{"formula": "transition state of the gas-phase reaction Hf(CH3O)3Cp + Si(OH)2(OSiH3)2 → Hf(OSi(OH)(OSiH3)2)(CH3O)2Cp + CH3OH", "case": "singlet path; second reactant: a molecular model of a geminal silanol; surface modeled: silica", "xc": "ωB97X-D3(BJ)", "unsigned imaginary frequency ν_i [cm^-1]": 690, "sum of Hirshfeld atomic charges Σq over the fragment from reactant 1 [e]": 0.11}